Calculated properties

3-layer stack of GaSe in AbbA CaaC AccA stacking, sites lettered from the bottom, anions in capitals
functional: rev-vdW-DF2
remark: not checked against measurements
a (constrained to the monolayer lattice constant aML): 3.783 Å
interlayer binding energy per unit area per interface: 15.55 meV/Å²
change in electrostatic potential from the bottom vacuum to the top vacuum: 23.6 mV
2D electric polarization along the upward surface normal: 0.209 pC/m

a 4-layer stack of BN in Ab Ba Ac Ca stacking, sites lettered from the bottom, anions in capitals
functional: LDA
remark: not checked against measurements
a (constrained to the monolayer lattice constant aML): 2.489 Å
change in electrostatic potential from the bottom vacuum to the top vacuum: 149.9 mV
2D electric polarization along the upward surface normal: 1.327 pC/m

4-layer stack of InSe in AbbA CaaC AccA CaaC stacking, sites lettered from the bottom, anions in capitals
functional: r2SCAN+rVV10
a (constrained to the monolayer lattice constant aML): 4.005 Å

a 5-layer stack of MoS2 in AbA CaC BcB CaC AbA stacking, sites lettered from the bottom, anions in capitals
functional: optB86b-vdW
remark: not checked against measurements
a (constrained to the monolayer lattice constant aML): 3.161 Å
interlayer binding energy per unit area per interface: 25.23 meV/Å²
change in electrostatic potential from the bottom vacuum to the top vacuum: 0.0 mV
2D electric polarization along the upward surface normal: 0.000 pC/m

bilayer of WSSe (S-W-Se from the bottom) on MoSSe (Se-Mo-S from the bottom) sliding from AbA BcB to AbA CaC stacking, sites lettered from the bottom, anions in capitals, strained to a common lattice
functional: r2SCAN+rVV10
remark: not checked against measurements
unit cell length a: 3.236 Å
biaxial strain of the MoSSe (Se-Mo-S from the bottom) layer: 0.02 %
magnitude of the electrostatic potential step across a lone MoSSe layer on this lattice: 0.741 V
biaxial strain of the WSSe (S-W-Se from the bottom) layer: -0.02 %
magnitude of the electrostatic potential step across a lone WSSe layer on this lattice: 0.716 V
change in the electrostatic potential step (top vacuum minus bottom vacuum): 128.0 mV

three-layer MoSe2/WSe2/WSe2 vdW heterostack with MoSe2 at the bottom and stacking order AbA-BaB-AcA, sites lettered from the bottom, anions in capitals, strained to a common lattice
functional: optB86b-vdW
remark: not checked against measurements
unit cell length a: 3.295 Å
interlayer binding energy per unit area per interface: 25.01 meV/Å²
change in electrostatic potential from the bottom vacuum to the top vacuum: -10.7 mV
2D electric polarization along the upward surface normal: -0.095 pC/m

parallel-stacked bilayer WS2 along the AbA BcB → AbA CaC sliding path, under a vertical pressure of 1 GPa, sites lettered from the bottom, anions in capitals
functional: optB86b-vdW
remark: not checked against measurements
a (constrained to the monolayer lattice constant aML): 3.168 Å
change in the electrostatic potential step (top vacuum minus bottom vacuum): 145.9 mV
switchable P_2D (half the absolute change in vertical dipole per area): 0.646 pC/m
single-layer 2D elastic constant C11: 151.2 N/m
single-layer 2D elastic constant C12: 31.5 N/m

vdW trilayer of MoS2 (AbA, bottom), WS2 (CaC, middle) and MoS2 (AbA, top), sites lettered from the bottom, anions in capitals, strained to a common lattice
functional: optB86b-vdW
remark: not checked against measurements
unit cell length a: 3.164 Å
interlayer binding energy per unit area per interface: 25.06 meV/Å²
change in electrostatic potential from the bottom vacuum to the top vacuum: 0.0 mV
2D electric polarization along the upward surface normal: 0.000 pC/m

parallel bilayer of ZrS2 on H-MoTe2 sliding from AbA BcA to AbA CaB stacking, sites lettered from the bottom, anions in capitals, strained to a common lattice
functional: optB86b-vdW
remark: not checked against measurements
unit cell length a: 3.581 Å

antiparallel HfS2 homobilayer switching from AbC AcB to AbC BaC stacking by interlayer sliding, at -4% biaxial strain, sites lettered from the bottom, anions in capitals
functional: r2SCAN+rVV10
remark: not checked against measurements
lattice constant (fixed at the monolayer value under this strain): 3.482 Å
change in the electrostatic potential step (top vacuum minus bottom vacuum): -127.8 mV
switchable P_2D (half the absolute change in vertical dipole per area): 0.566 pC/m
interlayer binding energy: 18.03 meV/Å²
sliding barrier ΔE: 11.03 meV per unit cell
area-normalized sliding barrier: 1.050 meV/Å²

parallel-stacked bilayer WSe2 along the AbA BcB → AbA CaC sliding path, at +4% biaxial strain, sites lettered from the bottom, anions in capitals
functional: optB86b-vdW
remark: not checked against measurements
lattice constant (fixed at the monolayer value under this strain): 3.429 Å
change in the electrostatic potential step (top vacuum minus bottom vacuum): 131.7 mV
switchable P_2D (half the absolute change in vertical dipole per area): 0.583 pC/m
single-layer 2D elastic constant C11: 93.3 N/m
single-layer 2D elastic constant C12: 18.0 N/m

stack of α-In2Se3 (fourfold side down), α-In2Se3 (fourfold side down) and α-In2Se3 (fourfold side up) (bottom to top) in AbBcA CbBaC AcBbA stacking, sites lettered from the bottom, anions in capitals
functional: r2SCAN+rVV10
remark: not checked against measurements
a (constrained to the monolayer lattice constant aML): 4.028 Å
magnitude of the electrostatic potential step across a lone α-In2Se3 layer on this lattice: 1.364 V